Computed values

When C17H19NO2S (space group Cc) is calculated with r2SCAN+rVV10, the average Bader charge of C is 0.09 e, the average Bader charge of H is 0.10 e, the average Bader charge of O is -1.28 e, the average Bader charge of N is -1.15 e and the average Bader charge of S is 0.20 e.